Ca-Cu compound CaCu2 in Imma, no. 74
functional: DFT-HSE06
computed electronic band gap: 0.00 eV

Ga2B2N2SbAs in Cm, no. 8
functional: vdW-DF-cx
computed electronic band gap: 0.00 eV

C15 TaCr2, uniaxial strain ε = -1% along [111]
functional: MN12-SX
computed electronic band gap: 0.00 eV

Ra2YMoO6 in Fm-3m, +1.5% biaxial strain in the (001) plane, other dimensions held
functional: DFT (LDA)
computed electronic band gap: 0.00 eV

CaAlPO in P6_3mc, no. 186, at the lattice parameters of CaAlAsO
functional: mBJ
computed electronic band gap: 3.35 eV

W-Cu-Al compound WCuAl4 in I4/mmm, no. 139
functional: OFR2
computed electronic band gap: 0.00 eV

IrSF in P3m1, no. 156
functional: DD-PBE0
computed electronic band gap: 2.25 eV

Mg2SSe in R-3m, -1% biaxial strain in the (0001) plane
functional: GW (G₀W₀@PBE)
computed electronic band gap: 3.24 eV

Zr-Cu-Ni-Ga compound Zr3Cu2NiGa3 in P-62m, no. 189
functional: DFT-HSE06
computed electronic band gap: 0.00 eV

In3Al4P7 (indium aluminum phosphide) in R3m, no. 160, uniaxial strain ε = +1.2% along [1-100]
functional: PBEsol+D3(BJ)
computed electronic band gap: 1.11 eV

LaFeMnSi2 in I-4m2
functional: DFT-HSE06
computed electronic band gap: 0.00 eV

FeSi4 (iron silicide) in Fmmm, no. 69
functional: HSE12
computed electronic band gap: 0.00 eV

TaCuZn2 in P4mm
functional: DFT-HSE06
computed electronic band gap: 0.00 eV

Sc2HfN in Immm, +2.4% biaxial strain in the (001) plane
functional: DFT-PBEsol
computed electronic band gap: 0.00 eV

Ta-Cr compound Ta5Cr in C2/m, no. 12, uniaxial strain ε = -1% along [001]
functional: DFT-HSE06
computed electronic band gap: 0.00 eV

Pb2CdSTe2 in P-3m1
functional: evGW0@PBEsol
computed electronic band gap: 0.66 eV